DFT results

HSE06 gives hexagonal Ta<sub>2</sub>Ni<sub>3</sub>Ge (space group No. 194) (remark: doubtful: it includes the strain energy of another functional's geometry) a formation energy from the elements of -0.28 eV atom⁻¹. optB86b-vdW gives Zr2SSeTe2 (space group Pm) (remark: doubtful: it includes the strain energy of another functional's geometry) a formation energy from the elements of -1.22 eV atom⁻¹.